bare TiN(100) vs. amorphous SiO<sub>2</sub> (4.1 OH nm⁻²), initial uptake of tricarbonyl(trimethylenemethane)ruthenium after the inhibitor 1-hexyne (100 Pa; a layer with a one-molecule gap in each cell wherever it stays), under 10 Pa of precursor by transition-state theory on r²SCAN+rVV10 (no better than guessing on published processes) (remark: this method missed its lab check on sticking probabilities; first steps on ideal surfaces, not a film's selectivity; one patch of a glass that a learned potential made; the limits are for a further step that takes 1 s or no time; the reference surface relaxed to a lower form; the slab has a lower form; this approach missed its lab check on selectivity; uptake on TiN(100) is rough) => lower bound on log₁₀(r_TiN(100)/r_SiO<sub>2</sub>) at 150 °C -8.3, lower bound on log₁₀(r_TiN(100)/r_SiO<sub>2</sub>) at 250 °C -9.0, lower bound on log₁₀(r_TiN(100)/r_SiO<sub>2</sub>) at 350 °C -9.5, upper estimate of the log10 relative uptake rate, TiN (100) versus SiO<sub>2</sub>, at 150 °C 4.6, upper estimate of the log10 relative uptake rate, TiN (100) versus SiO<sub>2</sub>, at 250 °C 5.5, upper estimate of the log10 relative uptake rate, TiN (100) versus SiO<sub>2</sub>, at 350 °C 6.9